Computed values

LDA on r2SCAN+rVV10 geometries gives an orthorhombic (Pca2_1) Hf₀.₅Zr₀.₅O₂(001) ferroelectric capacitor with O-terminated RuO₂(100) electrodes at zero bias (8 cation planes thick, ordered alloy, rutile RuO2 strained to fit the film, abrupt single-domain model, polarization counted from cubic fluorite, with 1 O removed for each outermost cation at its top interface, polarized toward the top interface) (remark: not checked against measurements; an electrode reconstructed; an energy is sensitive to spin; the reference film became distorted at an interface; includes any change in the interface's reconstruction) an energy relative to the stoichiometric interface (O₂ reference at 0 K, uncorrected) of 3.44 eV per O removed. RPBE on r2SCAN+rVV10 geometries predicts that a zero-bias MIM junction of FE ZrO₂(111) (Pca2_1) with Ru(0001) on both sides (6 cation planes thick, hcp Ru strained to fit the film, abrupt single-domain model, polarization counted from cubic fluorite, with 1 O removed for each outermost cation at its top interface, polarized toward the top interface) (remark: not checked against measurements; includes any change in the interface's reconstruction) has an energy relative to the stoichiometric interface (O₂ reference at 0 K, uncorrected) of 3.48 eV per O removed. RPBE on r2SCAN+rVV10 geometries gives a shorted capacitor of polar (Pca21) HfO2 (111) between Ru(0001) electrodes (6 cation planes thick, hcp Ru strained to fit the film, abrupt single-domain model, polarization counted from cubic fluorite, with 1 O removed for each outermost cation at its top interface, polarized away from the top interface) (remark: not checked against measurements; includes any change in the interface's reconstruction) an energy relative to the stoichiometric interface (O₂ reference at 0 K, uncorrected) of 3.40 eV per O removed. PBEsol on r2SCAN+rVV10 geometries gives an orthorhombic (Pca2_1) Hf₀.₅Zr₀.₅O₂(001) ferroelectric capacitor with N-terminated TiN(111) electrodes at zero bias (8 cation planes thick, ordered alloy, rock-salt TiN strained to fit the film, abrupt single-domain model, polarization counted from cubic fluorite, with 1 O removed for each outermost cation at its top interface, polarized away from the top interface) (remark: not checked against measurements; an electrode reconstructed in the reference capacitor; includes any change in the interface's reconstruction) an energy relative to the stoichiometric interface (O₂ reference at 0 K, uncorrected) of 1.16 eV per O removed. RPBE on r2SCAN+rVV10 geometries predicts that a zero-bias MIM junction of FE HfO₂(001) (Pca2_1) with Mo(110) on both sides (8 cation planes thick, bcc Mo strained to fit the film, abrupt single-domain model, polarization counted from cubic fluorite, with 1/2 O removed for each outermost cation at its top interface, polarized away from the top interface) (remark: not checked against measurements; includes any change in the interface's reconstruction) has an energy relative to the stoichiometric interface (O₂ reference at 0 K, uncorrected) of 3.70 eV per O removed.